DFT results

Calculations on K substituting for Ti in C54 TiSi2 (12.5% K) with PBEsol yield a density of states within about 0.4 eV of the Fermi level of 0.446 states/eV per atom.